DFT results

CoCr3P6Te2O24 in P1 by r2SCAN+U → E$_{f}$ -2.11 eV per atom
CaNi$_{3}$Ge$_{2}$ in P6/mmm by r2SCAN meta-GGA → 450 nm reflectance 41 %, 550 nm reflectance 47 %, 633 nm reflectance 54 %, 650 nm reflectance 55 %